formula	space group	case	functional	result
Mo3Ti2	R-3m, no. 166	(11-20) face, 8.8 Å thick layer	GGA-PBEsol	electron work function 4.64 eV
RbTlCdSe2	C2/m	(010) surface, 8.8 Å film	HSE	calculated band-gap energy 2.53 eV